{"formula": "CaCu2P4", "sg": "I4/mmm", "xc": "r²SCAN", "average volume per atom [Å^3/atom]": 17.9}